[r²SCAN] SmBi2O4Cl [P4/mmm], at 300 K: wavenumber below which modes carry 50% of the heat in a polycrystal with 100 nm grains = 71 1/cm, wavenumber below which modes carry 90% of the heat in a polycrystal with 100 nm grains = 325 1/cm
[r²SCAN] beta-lead(II) oxide [Pbcm, No. 57]: one-dimensional √⟨u²⟩ for O at 0 K = 6.1 pm, one-dimensional √⟨u²⟩ for O at 300 K = 11.4 pm, one-dimensional √⟨u²⟩ for Pb at 0 K = 3.5 pm, one-dimensional √⟨u²⟩ for Pb at 300 K = 11.1 pm
[PBEsol + spin-orbit coupling] Hf2Pd [I4/mmm, No. 139]: temperature coefficient of resistance (TCR) at 300 K = 0.35 % per K, 77 K resistivity = 3.2 μΩ cm, electrical resistivity ρ at 300 K of a 8 nm wire oriented along the most favourable of the three axes = 31 μΩ cm, current-weighted carrier mean free path ℓ (300 K) = 8.5 nm, Drude scattering time τ at 300 K = 14 fs, Wiedemann–Franz estimate of κe at T = 300 K = 45 W/m·K
[r²SCAN] Sr2MgF6 [I4/mmm]: minimum magnesium–fluorine bond distance d_min = 1.93 angstrom, minimum strontium–fluorine bond distance d_min = 2.44 angstrom
[r²SCAN] BaAg2S2 [P-3m1]: phonon frequency ω of the mode with the highest Raman intensity = 52 1/cm, Raman peak area percent (strongest line) = 59, scattering efficiency per unit path length and solid angle of the strongest Raman peak = 2500 ×10⁻⁹ per cm per sr, Raman scattering efficiency integrated over the whole spectrum = 4200 ×10⁻⁹ per cm per sr, mean ε∞ = 6.42
[r2SCAN+rVV10] bismuth disulfide [C2/m, No. 12]: vibrational free energy F_vib at T = 50 K = 30 meV per atom, vibrational free energy F_vib at T = 100 K = 24 meV per atom, vibrational free energy F_vib at T = 200 K = 1 meV per atom, vibrational free energy F_vib at T = 298 K = -32 meV per atom, vibrational free energy F_vib at T = 600 K = -178 meV per atom, vibrational free energy F_vib at T = 1000 K = -430 meV per atom
[HSE06 + spin-orbit coupling] Ba2NCl [R-3m, No. 166], p-type conduction: Seebeck coefficient at 600 K and a carrier concentration of 1e+18 cm⁻³ = 782 μV K⁻¹, Seebeck coefficient at 600 K and a carrier concentration of 1e+19 cm⁻³ = 584 μV K⁻¹, Seebeck coefficient at 600 K and a carrier concentration of 1e+20 cm⁻³ = 386 μV K⁻¹, Seebeck coefficient at 600 K and a carrier concentration of 1e+21 cm⁻³ = 193 μV K⁻¹
[r²SCAN] DyCuPb [P63mc, No. 186]: Tc for a Coulomb pseudopotential of 0.10 with 4f moments neglected = 0.00 K, Tc for a Coulomb pseudopotential of 0.16 with 4f moments neglected = 0.00 K